Simulation summary

rev-vdW-DF2 on r2SCAN+rVV10 geometries predicts that one Nb atom on free-standing nanoporous graphene with a H-terminated one-ring pore (6 C atoms removed, 6 rim atoms each bonded to one H) (remark: the same calculation in r2SCAN+rVV10 missed its lab check; the highest hop lies on one face, not in the crossing) has an energy at the penetration transition state, referenced to the free atom of -1.34 eV and an energy of the penetration transition state referenced to the adatom on the pristine sheet of 0.12 eV.